First-principles data

Compound	Space group	Theory	Result
Ac3FeAl2O9	C2/m	r²SCAN+U	bulk elastic modulus 196 GPa
GaAl4N5	I-4	DD-r²SCANH with spin-orbit coupling	calculated VBM–CBM gap 5.52 eV
SrCaU2O8	R-3m	r2SCAN	ρ 7.65 g cm⁻³; E_compound − E_competing phases 5 meV atom⁻¹; cohesive energy 6.59 eV per atom
Sr4CeO6	R-3c	r2SCAN	bulk elastic modulus 76 GPa